{"compound": "Ti3WRu2", "space_group": "P4/mmm", "system": "(110) surface, 6.5 Å film", "method": "r2SCAN", "workfunction [eV]": 4.66}
{"compound": "Ba-Rh compound Ba2Rh", "space_group": "P42/mnm", "system": "(110) face, 10.1 Å film", "method": "r²SCAN+SOC", "D(E) averaged from about 0.2 eV below to about 0.2 eV above E_F [states/eV per atom]": 1.032}
{"compound": "Mg2Ru2P (magnesium ruthenium phosphide)", "space_group": "C2/m", "method": "SG4", "D(E) averaged from about 0.4 eV below to about 0.4 eV above E_F [states/eV per atom]": 0.384}
{"compound": "Mn-Fe-Pt-Ni compound Mn2Fe4Pt3Ni3", "space_group": "P4mm", "system": "copper dopant on a nickel site (site 3 of 3), 16.7% Cu", "method": "LDA", "D(E) averaged from about 0.4 eV below to about 0.4 eV above E_F [states/eV per atom]": 1.026, "electron spin polarization in an energy window around E_F [%]": -26.81}
{"compound": "TiNbGe", "space_group": "P4/nmm", "method": "PBEsol", "D(E) averaged from about 0.4 eV below to about 0.4 eV above E_F [states/eV per atom]": 0.662}
{"compound": "HfZr4C4 (hafnium zirconium carbide)", "space_group": "I4/m", "method": "PET-MAD-S 1.6 (machine-learned potential)", "c44 [GPa]": 113.7, "Poisson's ratio from the Hill-averaged bulk and shear moduli": 0.192, "polycrystalline longitudinal sound velocity [km s⁻¹]": 6.719, "transverse elastic wave velocity in the polycrystal [km s⁻¹]": 4.151, "Debye temperature derived from elastic moduli [K]": 559.6}
{"compound": "Sr-Pt-In compound Sr2Pt2In", "space_group": "C2/c", "system": "(100) face, 14.9 Å film", "method": "AM05", "D(E) averaged from about 0.2 eV below to about 0.2 eV above E_F [states/eV per atom]": 0.498}
{"compound": "Lu3AlO6 (lutetium aluminum oxide)", "space_group": "R-3", "system": "neutral aluminum on the lutetium site, 40-atom cell, from the pure elements", "method": "r²SCAN+D4", "formation enthalpy [eV]": 2.89}
{"compound": "rocksalt scandium monosulphide", "system": "lithium dopant on a scandium site, 25% Li", "method": "r2SCAN", "D(E) averaged from about 0.4 eV below to about 0.4 eV above E_F [states/eV per atom]": 0.273}
{"compound": "Ge3Si2C(11-20) surface", "space_group": "P3m1", "system": "9.2 Å film", "method": "GAM", "remark": "doubtful: the gap is so narrow that the bands may be crossed or inverted", "computed electronic band gap [eV]": 0.04}
{"compound": "BaPb3Se3S", "space_group": "I4/mmm", "method": "r2SCAN", "remark": "doubtful: the cell and its end members may not have kept one structure", "alloy formation enthalpy from the P4/mmm parent compounds BaPb3S4 and BaPb3Se4 [meV/atom]": 12.76}
{"compound": "Ba-Pd-Au compound BaPd2Au", "space_group": "R-3m", "system": "(10-10) face, 8.0 Å film", "method": "optB88-vdW", "remark": "doubtful: it includes the strain energy of another functional's geometry", "surface energy γ [J/m²]": 1.15}
{"compound": "hafnium(IV) sulfide", "space_group": "R-3m", "method": "r²SCAN+D3(BJ)", "average volume per atom [Å^3/atom]": 22.6}
{"compound": "Cu8Se (copper selenide)", "space_group": "I4/mmm", "system": "(100) face, 15.6 Å film", "method": "HSE06", "remark": "doubtful: the cells may differ in a second way, such as a distortion that only some of them made, so their differences needn't come from the stated change", "workfunction [eV]": 5.04}
{"compound": "ordered HfAs0.5P0.5", "space_group": "R3m", "system": "scandium dopant on a hafnium site (site 2 of 2), 1 in 26", "method": "optB86b-vdW", "remark": "doubtful: it includes the strain energy of another functional's geometry", "substitution energy [eV]": -0.35}
{"compound": "perovskite YVO3", "space_group": "Pnma", "system": "chlorine dopant on an oxygen site (5-fold site), 1 in 24", "method": "r²SCAN+rVV10", "net spin magnetization integrated over the cell [μ_B]": 17, "maximum atom-resolved spin moment [μ_B]": 1.851}
{"compound": "HfTiSi2O8", "space_group": "Immm", "system": "(010) surface, 9.4 Å film", "method": "TASK", "electron affinity χ [eV]": 5.93}
{"compound": "W-Fe-Pt compound WFePt2", "space_group": "P4/mmm", "system": "(110) face, 5.8 Å film", "method": "PBEsol+DMFT", "computed electronic band gap [eV]": 0.00}
{"compound": "La-Pd-Pb compound LaPdPb", "space_group": "P-62m", "system": "(10-10) face, 6.7 Å film", "method": "r2SCAN", "workfunction [eV]": 2.88}
{"compound": "Ti-Pd-Zn compound Ti4Pd5Zn", "space_group": "P4/mmm", "method": "r²SCAN+SOC", "D(E) averaged from about 0.4 eV below to about 0.4 eV above E_F [states/eV per atom]": 0.986}
{"compound": "Ti8MoSi3C3", "space_group": "Cm", "system": "middle pair", "method": "PBEsol", "remark": "doubtful: the reference from which the result counts may be unsound", "binding energy E_b of the defect pair (negative for attraction) [eV]": -0.072}
{"compound": "wurtz-stannite MgCu2SiS4", "system": "arsenic dopant on a copper site, 1 in 8", "method": "HSE06", "computed maximum bandgap in the neighbourhood of the Fermi energy [eV]": 2.304, "computed highest occupied to lowest unoccupied eigenvalue gap [eV]": 2.304, "measured": "undoped MgCu2SiS4 (orthorhombic, Pmn21): band gap = 3.2 eV"}
{"compound": "MgRuCoGe (magnesium ruthenium cobalt germanide)", "space_group": "F-43m", "method": "SevenNet-l3i5 (machine-learned potential)", "incompressibility [GPa]": 182}
{"compound": "Ta2FeB2", "space_group": "P4/mbm", "system": "C substituting for B, 1 in 12", "method": "r2SCAN", "D(E) averaged from about 0.4 eV below to about 0.4 eV above E_F [states/eV per atom]": 0.304, "electron spin polarization in an energy window around E_F [%]": 14.96, "net spin magnetization integrated over the cell [μ_B]": 12.13, "maximum atom-resolved spin moment [μ_B]": 2.117}